Computed values

formula  symmetry  system  theory  remark  result  lab value
Sr2TlAsI2  P-6m2  Cd substituting for Tl, under +0.75% of biaxial strain in the (0001) plane (on the ordered crystal's own axes), 1 in 4  DFT-PBE  doubtful: the moment doesn't fit the electron count, so bands are partly filled on this k-mesh  total magnetic moment per cell 0.778 μB; highest spin moment of any atom 0.126 μB  -
trigonal Ge₃SSeTe  P3m1, #156  Cu_Ge defect (next to 3 S), 1 of 12 replaced  DFT-PBEsol  -  calculated energy gap between occupied and unoccupied states 0.000 eV  -
trigonal Zn₂SSe  P3m1, #156  Sb_Se defect (site 2 of 4), doped with 8.33% antimony  DFT-r2SCAN  -  a 3.907 Å; c 25.80 Å; ⟨d⟩ from the doped site to its 4 NNs 2.551 Å; relative variation of the volume per atom 0.939 %  -
MnP-type NiSi (1 0 0) surface  -  5.2-Å-thick slab  revPBE  -  vacuum work function 4.83 eV  NiSi (Pnma): work function 4.82 eV
Mo₂NbReS₈  -  isolated sheet  DFT-PBEsol  -  ΔE_mix vs. isostructural 2D MoReS₄ and 2D MoNbS₄ -128.4 meV/atom  -
Sc2TiSiO7  Cm  (010) surface, 13.0 Å film  WC  -  ionization potential 6.27 eV  -
cubic MgIr₂Si (1 1 0) surface  Fm3̄m, #225  6.3-Å-thick slab  DFT-PBEsol  -  DOS within ~0.2 eV of EF 0.558 states/eV per atom  -
rhombohedral Al₂NP (112̄0) surface  R3̄m, #166  7.8-Å-thick slab  DFT (LDA)  doubtful: it includes the strain energy of another functional's geometry  surface energy σ 1.00 J/m2  -
hexagonal PdAu (112̄0) surface  P6̄m2, #187  8.4-Å-thick slab  DFT-PBEsol  -  surface energy σ 1.62 J/m2  -
tetragonal Sr₂CaMgF₈  I4/mmm, #139  -  PBE0  -  calculated bandgap 9.02 eV  -
orthorhombic RuIr₃O₈  Cmmm, #65  -  DFT (LDA)  -  DOS within ~0.4 eV of EF 0.445 states/eV per atom  -
hexagonal NiCu (112̄0) surface  P6̄m2, #187  4.9-Å-thick slab  DFT (LDA)  doubtful  DOS within ~0.2 eV of EF 1.392 states/eV per atom  -